Computed values

r2SCAN gives NbCo3Pt4 (#123) a D_calc of 15.52 g cm⁻³, an energy above the convex hull of competing phases of 72 meV per atom, a cohesive energy of the solid of 5.77 eV/atom and a total DOS at the Fermi energy of 0.43 per eV per atom.
r2SCAN predicts that RbCuCl3 (I4/mcm) has a D_calc of 3.46 g cm⁻³ and a cohesive energy of the solid of 3.09 eV/atom.